First-principles data

[LAK on r2SCAN geometries] InGaZnO4 (amorphous, low density, 5.53 g/cm³), O atom (bonded to 1 In and 3 Zn; 3.60 Å from the defect) at an O vacancy (charge 0; the missing O was bonded to 1 In, 1 Ga and 2 Zn; nearest metals In at 1.9 Å, Zn at 2.0 Å, Zn at 2.2 Å, Ga at 2.3 Å and Zn at 3.6 Å) (remark: such values missed their lab check; a learned potential made the glass): quadrupole coupling C_Q of ¹⁷O = 3.09 MHz